O vacancy near the SiO₂/4H-SiC(11̄00) interface, site in the amorphous SiO₂ film, 5.5 Å off interface 1, CN = 2 (Si) by HISS (remark: one site in one model; shallow levels aren't counted) => lowest-formation-energy charge state with the Fermi level at the valence band edge of 4H-SiC 2 e, lowest-formation-energy charge state at the 4H-SiC conduction band minimum 0.00 e